We ran DFT-HSE06 on Sn substituting for Sb (site 4 of 4) in Ga5AlAs2Sb4 [Pmm2] (1 in 8) (remark: doubtful: the run may have ended in a false, metastable or unconverged electronic or spin state) and found that its computed largest energy gap near the Fermi level is 0.342 eV.